Calculated properties

Cl-terminated Si(100)-(2×1) (one Cl per dimer atom), recoil ejection of Cl from the surface, kick 50° from the outward normal at a random open azimuth to the Cl atom, which has 1 Cl-Si bond to the surface and is outermost, 1.18 nm² cell at 0 K by r2SCAN (remark: Bader's method divides the host's own bonds unreliably) -> average net atomic charge (Bader) per Si atom bonded to it before the recoil is applied 0.67 e
Cl:Si₀.₅Ge₀.₅(100)-2×1 with one terminal Cl on each of the two atoms of every dimer, recoil ejection of Cl from the surface, T = 0 K, cell area A = 1.22 nm², outward recoil ⊥ surface, Cl bound to 1 surface Si, height −0.11 Å relative to the topmost atom by r2SCAN (remark: Bader's method divides the host's own bonds unreliably) -> average net atomic charge (Bader) per Si atom bonded to it before the recoil is applied 1.02 e